Simulation summary

When potassium tetrachloroplumbate(II) (space group C2/m, no. 12) (+1.6% biaxial strain parallel to (001)) is calculated with PET-OMAD-S (machine-learned potential), the mean atomic volume is 31 Å³ per atom.

When orthorhombic Lu₂NiIrAl₄ (space group Amm2) (+1.5% biaxial strain in the (010) plane) is calculated with DFT-r2SCAN, the density of states N(E) averaged over approximately E$_F$ ± 0.2 eV is 0.462 states/eV per atom, the total energy per atom referenced to zero strain is 3.424 meV/atom and the mean biaxial stress (tension positive) is 2.376 GPa.

We ran r2SCAN+D3(BJ)-ATM on dizirconium carbide (space group P$\bar{3}$m1, no. 164) and found that its heat of formation is -0.7 eV/atom.

When TiAg$_2$Al (space group P4/mmm, no. 123) is calculated with EAM (force field) (remark: doubtful: it relaxed to a cell whose proportions differ from the given one's by over 8%), the C$_{44}$ is 36.19 GPa, the Poisson's ratio (Voigt–Reuss–Hill average) is 0.378, the polycrystalline longitudinal elastic wave velocity v$_l$ is 4.451 km/s, the S-wave velocity of the polycrystalline material is 1.974 km/s and the Debye temperature (elastic) is 256.8 K.